DFT results

formula  symmetry  system  functional  total spin magnetic moment of the cell [Bohr magnetons]  maximum spin magnetic moment on a single atom [Bohr magnetons]
ordered Mg0.5Zn0.5O  Cm  manganese incorporated on the zinc sublattice (site 2 of 3), 1 in 6  DFT (r2SCAN)  5  3.949
wurtzite MgS  P63mc  As substituting for S, 6.25% As  WC  1  0.315
PtSnSe4  Imma  iron incorporated on the platinum sublattice, 1 in 4  revTPSS  1.974  1.885
orthorhombic MgSiN2  Pna21  Al substituting for Si, 25% Al  DFT (r2SCAN)  0.995  0.126